Computed values

| crystal | symmetry | system | method | remark | effective mass of electrons [m0] | experiment |
|---|---|---|---|---|---|---|
| In2GeHfO7 | Cm | (001) plane strained biaxially by +3% | GGA-PBE | - | 0.37 | - |
| cubic Cs3AlF6 | - | -1% [111] uniaxial strain | GGA-PBE | - | 0.44 | - |
| ordered MgHf0.5Ti0.5O3 | I4mm | - | mBJ | doubtful | 1.73 | - |
| CsLuS2O8 | C2/m | (100) plane strained biaxially by +1.5% | r2SCAN meta-GGA | - | 0.55 | - |
| baddeleyite-type TiO2 | - | - | GGA-PBE | - | 1.85 | TiO2 (anatase, I41/amd): electron mass 1 m_e (smallest effective mass, slightly oxygen-deficient) |
| ordered InGa0.5Al0.5O3 | P-6m2 | +1.6% [0001] uniaxial strain | GGA-PBE | - | 0.22 | - |
| GeSi3O8 | P2/m | - | DFT-LDA | - | 0.52 | - |
| CsAgCl2 | P-3m1 | - | GGA-PBE | - | 0.36 | - |
| BaCaOS | Cmcm | - | GGA-PBEsol | - | 0.66 | - |
| CsCl-type TlBr | Pm-3m | - | GGA-PBEsol | - | 0.17 | electron mass 0.525 m_e (CsCl structure, polaron mass, R point) |
| Zn6S5Se | P3m1 | (0001) plane strained biaxially by -2% | GGA-PBE | - | 0.17 | - |
| GaAl2PAs2 | P3m1 | +0.75% [0001] uniaxial strain | GGA-PBE | - | 0.09 | - |